Simulation summary

HgB2C8N8 (#164), 2D sheet, 2 layers
functional: rVV10
energy of cleavage: 0.41 J m⁻²

Y8As4PSe3 (R-3m), neutral P-on-As antisite (site 1 of 2), 32-atom cell, from the pure elements
functional: DFT (PBEsol)
formation energy E_f: -0.15 eV

Sr5Ta3SbO15 (#156)
functional: HSE06 hybrid DFT
cell volume per atom: 13.4 Å³/atom

La2BiTe (#166)
functional: r2SCAN meta-GGA
computed E_gap: 0.00 eV

SrAgZn2In (C2)
functional: DFT (PBEsol)
DOS near EF (about ±0.4 eV): 0.499 states/eV per atom

RuOsTe4 (P2/m), neutral Te-on-Os antisite, 24-atom cell, from the pure elements
functional: BEEF-vdW
remark: doubtful: it includes the strain energy of another functional's geometry
formation energy E_f: 4.26 eV

PtAl4Ge, (101) film, about 14 Å thick (on the ordered crystal's own axes), with In for the outermost Al
functional: HSE06 hybrid DFT
DOS near EF (about ±0.2 eV): 0.285 states/eV per atom

WMoS4, V_Mo⁰ defect in a sheet, 24-atom cell
functional: HSEsol
computed largest gap near EF: 0.747 eV
computed energy gap between occupied and unoccupied states: 0.615 eV

ZnPbSe2 (#123)
functional: optB88-vdW
DOS near EF (about ±0.4 eV): 0.240 states/eV per atom

Cd4ZnSTe4 (#160)
functional: DFT-LDA
remark: doubtful: the gap is so narrow that the bands may be inverted
conduction-band effective mass: 0.04 mₑ

SrZn2Sn2 (#11), (010) surface, 6.8 Å film
functional: v2-sregTM
work function Φ: 4.06 eV

RhPt2 (I41/amd)
functional: r2SCAN meta-GGA
a: 3.894 Å
cell length c: 23.38 Å
density: 18.48 g/cm3
mean nearest-neighbour (NN) spacing: 2.728 Å
shortest interatomic distance: 2.710 Å

Au3Ag2In2 (#12)
functional: MACE-MPA-0 (machine-learned potential)
lowest optical-branch frequency at the BZ center (negative for an imaginary mode): 35.40 cm⁻¹

InGa2P2Sb (#8), (010) surface, 6.2 Å film
functional: PBEsol+D3
remark: doubtful: it includes the strain energy of another functional's geometry
surface formation energy: 0.85 J m⁻²

RhPtCuAl (#216), Ga_Pt defect, 1 in 8
functional: r2SCAN meta-GGA
DOS near EF (about ±0.4 eV): 0.280 states/eV per atom

ZnC (#164)
functional: r2SCAN+D3(BJ)
a: 2.473 Å
cell length c: 9.663 Å